First-principles data

| Crystal | Space group | Case | Theory | Remark | Result |
|---|---|---|---|---|---|
| PtAl | P2₁3, No. 198 | interstitial Al, non-split, open-site interstitial, lowest E_f of those found | r²SCAN | - | relaxation volume V_rel calculated with a supercell of 128 lattice sites 21.8 Å³ |
| HfZrO4 | Pc | Al on Hf's site next to F on O's site, an ordered alloy, in its lowest form at each charge | DD-r2SCAN | not checked against measurements | relaxation volume in charge state -1 with the Fermi level at the valence band maximum 1.1 Å³; relaxation volume in charge state -1 with the Fermi level at the conduction band minimum -1.1 Å³ |
| gallium mononitride | - | Ga antisite on the N site, most stable configuration of each charge state | r²SCAN | not checked against measurements | V_rel (q = 0) 18.3 Å³; strain derivative of the formation energy in charge state 0 under tensile biaxial strain in the (001) plane -245 meV/%; strain coefficient of the formation energy for uniaxial stress along [100], tension positive, charge state q = 0 -83 meV/% |
| 3C-SiC | F-43m | B on C's site, in its lowest form at each charge | DD-r2SCAN | the spin is unsure; not checked against measurements | relaxation volume in charge state +1 with the Fermi level at the valence band maximum 4.7 Å³; relaxation volume in charge state +1 with the Fermi level at the conduction band minimum 4.4 Å³; formation energy shift per percent of tensile biaxial (001) strain, q = +1, at EF = EV -93 meV/%; dE_f/dε for uniaxial stress ∥ [110] (ε > 0 in tension, q = +1, EF = E_VBM, min. over orientations) -78 meV/%; max. dE_f/dε over orientations (uniaxial stress ∥ [110], tensile ε > 0, q = +1, EF = E_VBM) -21 meV/% |
| cobalt disilicide | Fm3̄m, No. 225 | interstitial Si, non-split, open-site interstitial, lowest E_f of those found | r²SCAN | - | relaxation volume V_rel calculated with a supercell of 96 lattice sites 7.1 Å³; net atomic charge of interstitial Si from Bader analysis 0.46 e |
| aluminium nitride | - | Co interstitial, at the lowest point of the migration energy curve | HSE | not checked against measurements | relaxation volume in charge state +1 with the Fermi level at the valence band maximum 8.2 Å³; relaxation volume in charge state +1 with the Fermi level at the conduction band minimum 15.2 Å³ |
| aluminium | - | single vacancy neighboring a substitutional Ag atom, at the lowest point of the migration energy curve | RPBE | the same calculation in PBEsol missed its lab check | defect relaxation volume -3.4 Å³ |
| indium gallium zinc oxide | P2/m, No. 10 | Co substituting for Ga, cation-ordered supercell, global-minimum configuration found per charge state | DD-r2SCAN | the spin is unsure; not checked against measurements | relaxation volume in charge state +1 with the Fermi level at the valence band maximum -0.1 Å³; relaxation volume in charge state +1 with the Fermi level at the conduction band minimum 3.5 Å³ |
| hexagonal lanthanum sesquioxide | - | H interstitial neighboring Ge substituting for La, most stable configuration of each charge state | r²SCAN | not checked against measurements | relaxation volume in charge state +2 with the Fermi level at the valence band maximum 4.6 Å³; relaxation volume in charge state +2 with the Fermi level at the conduction band minimum 5.1 Å³; formation energy shift per percent of tensile biaxial (001) strain, q = +2, at EF = EV 228 meV/%; dE_f/dε for uniaxial stress ∥ [100] (ε > 0 in tension, q = +2, EF = E_VBM, min. over orientations) 14 meV/%; max. dE_f/dε over orientations (uniaxial stress ∥ [100], tensile ε > 0, q = +2, EF = E_VBM) 60 meV/% |
| ferroelectric orthorhombic hafnium(IV) oxide | - | Ti substituting for Hf neighboring C substituting for O, most stable configuration of each charge state | HSE | not checked against measurements | relaxation volume in charge state +2 with the Fermi level at the valence band maximum 0.0 Å³; relaxation volume in charge state +2 with the Fermi level at the conduction band minimum 2.8 Å³; formation energy shift per percent of tensile biaxial (001) strain, q = +2, at EF = EV 4 meV/%; linear coefficient of E_f(ε) for uniaxial stress in the [100] direction, ε > 0 in tension, charge state +2, εF at the VBM 11 meV/% |
| zinc-blende boron nitride | - | Na interstitial, at the lowest point of the migration energy curve | r²SCAN | not checked against measurements | relaxation volume in charge state +1 with the Fermi level at the valence band maximum 13.4 Å³; relaxation volume in charge state +1 with the Fermi level at the conduction band minimum 14.0 Å³ |
| anatase titanium(IV) oxide | I4₁/amd, No. 141 | Na interstitial, at the lowest point of the migration energy curve | r²SCAN | not checked against measurements | relaxation volume in charge state +1 with the Fermi level at the valence band maximum 7.3 Å³; relaxation volume in charge state +1 with the Fermi level at the conduction band minimum 6.7 Å³ |
| α-quartz silicon(IV) oxide | - | F substituting for O neighboring F substituting for O, most stable configuration of each charge state | DD-r2SCAN | not checked against measurements | V_rel (q = 0) 9.2 Å³; strain derivative of the formation energy in charge state 0 under tensile biaxial strain in the (001) plane -26 meV/%; minimum ∂E_form/∂ε over orientations, uniaxial tension along [100] with lateral relaxation, charge state 0 -56 meV/%; maximum ∂E_form/∂ε over orientations, uniaxial tension along [100] with lateral relaxation, charge state 0 15 meV/% |
| elemental silicon | - | substitutional In atom, most stable configuration of each charge state | r²SCAN | - | relaxation volume in charge state -1 with the Fermi level at the valence band maximum 11.5 Å³; relaxation volume in charge state -1 with the Fermi level at the conduction band minimum 14.3 Å³; formation energy shift per percent of tensile biaxial (001) strain, q = -1, at EF = EV -88 meV/%; linear coefficient of E_f(ε) for uniaxial stress in the [110] direction, ε > 0 in tension, charge state -1, εF at the VBM -41 meV/% |
| monoclinic zirconium(IV) oxide | P2₁/c, No. 14 | H interstitial neighboring a F interstitial, most stable configuration of each charge state | r²SCAN | not checked against measurements | V_rel (q = 0) 5.1 Å³; strain derivative of the formation energy in charge state 0 under tensile biaxial strain in the (001) plane 24 meV/%; strain coefficient of the formation energy for uniaxial stress along [100], tension positive, charge state q = 0 15 meV/% |
| beta-gallium sesquioxide | C2/m, No. 12 | Ga vacancy neighboring Mg substituting for Ga, at the lowest point of the migration energy curve | HSE | the pair may not be bound; a rival form or path lies close; not checked against measurements | relaxation volume in charge state -4 with the Fermi level at the valence band maximum 8.3 Å³; relaxation volume in charge state -4 with the Fermi level at the conduction band minimum -21.3 Å³ |